## Bi$_2$CsLi$_3$Mg$_3$Se$_2$ in I$\bar{4}$m2, No. 119, (001) surface plane
r2SCAN+rVV10 results
ionization energy: 1.96 eV

## BaCa$_2$NSb in P6$_3$/mmc, No. 194, (10$\bar{1}$0) surface plane
r²SCAN results
ionization energy: 2.72 eV

## CuNaS in R3m, No. 160, (11$\bar{2}$0) surface plane
r2SCAN+rVV10 results
ionization energy: 2.68 eV

## SSe$_5$ in C2/c, No. 15, (001) surface plane
r2SCAN+rVV10 results
ionization energy: 5.39 eV

## HfTa2TeO10 in I-4m2, (001) surface
r²SCAN results
ionization energy: 6.60 eV

## CoNaO$_4$Pt in P4$_1$22, No. 91, (001) surface plane, no spin
r²SCAN results
ionization energy: 5.07 eV

## PtSe in P4$_2$/mmc, No. 131, (101) surface plane
r²SCAN results
ionization energy: 5.41 eV

## AlTaO4 in P2/c, (11-1) surface
r²SCAN results
ionization energy: 7.34 eV

## O$_8$TlV$_3$ in P2$_1$/m, No. 11, (001) surface plane
r2SCAN+U results
ionization energy: 6.83 eV

## Ga$_2$Te$_5$ in I4/m, No. 87, (110) surface plane
r2SCAN+rVV10 results
ionization energy: 5.17 eV

## GeO$_6$Ti$_2$ in P4$_2$/mnm, No. 136, (110) surface plane
r²SCAN results
ionization energy: 7.90 eV

## BiPSSn in Pmn2$_1$, No. 31, (010) surface plane
r2SCAN+rVV10 results
ionization energy: 4.72 eV

## Ba$_2$ISb in R$\bar{3}$m, No. 166, (0001) surface plane
r2SCAN+rVV10 results
ionization energy: 4.30 eV

## CdI$_4$Zn in P$\bar{4}$3n, No. 218, (110) surface plane
r²SCAN results
ionization energy: 6.67 eV

## GeO$_4$Ti in I4$_1$md, No. 109, (100) surface plane
r²SCAN results
ionization energy: 7.99 eV

## CdZn3Sb2Te3 in P2221, (210) surface
r2SCAN+rVV10 results
ionization energy: 5.03 eV